Computed values

HfZrSe2Te2 (P2/m), I substituting for Te, 1 in 8 | rVV10 | density of states within about 0.4 eV of the Fermi level: 0.312 states/eV per atom
C14 ZrAl2 (P63/mmc), neutral Zr vacancy, 36-atom cell | DFT (PBEsol) | density of states within about 0.4 eV of the Fermi level: 0.365 states/eV per atom
monoclinic IrPt$_3$GeSi$_3$ (Pm, #6) | LAK | density of states within about 0.4 eV of the Fermi level: 0.231 states/eV per atom
trigonal CGeSi$_6$ (P3m1, #156), P replacing Ge (PGe), site fraction 1/4 | DFT (PBEsol) | density of states within about 0.4 eV of the Fermi level: 0.142 states/eV per atom
TiWSi4 (F222) | r2SCAN meta-GGA | density of states within about 0.4 eV of the Fermi level: 0.311 states/eV per atom
trigonal Ir$_3$Ni$_2$PtCu$_3$ (P31m, #157) | DFT (PBE) | density of states within about 0.4 eV of the Fermi level: 1.148 states/eV per atom | spin polarisation near the Fermi level: -15.44 % | largest spin moment on one atom: 0.615 μB | energy of mixing from IrNiCu and IrPtCu in the P3m1 structure: -20.16 meV/atom
TiW2 (Cmmm), neutral W-on-Ti antisite, 36-atom cell | DFT (PBE) | density of states within about 0.4 eV of the Fermi level: 0.875 states/eV per atom
orthorhombic Si$_2$CGe (Pmm2, #25) | GFN1-xTB (tight binding) | density of states within about 0.4 eV of the Fermi level: 0.155 states/eV per atom
SnGe7Si2 (Cm) | DFT (PBEsol) | density of states within about 0.4 eV of the Fermi level: 0.065 states/eV per atom
tetragonal Ni$_2$TlS$_2$ (I4/mmm, #139), Mn replacing Ni (MnNi), site fraction 1/10 | rSCAN | density of states within about 0.4 eV of the Fermi level: 0.814 states/eV per atom | spin polarisation near the Fermi level: -17.38 % | net spin moment of the cell: 0.729 μB | largest spin moment on one atom: 3.013 μB
NiCu2Li (P4/mmm), Ga substituting for Li, 1 in 8 | DFT-LDA | density of states within about 0.4 eV of the Fermi level: 0.399 states/eV per atom
Li (Im-3m), Y substituting for Li, 1 in 54 | DFT (PBE) | density of states within about 0.4 eV of the Fermi level: 0.526 states/eV per atom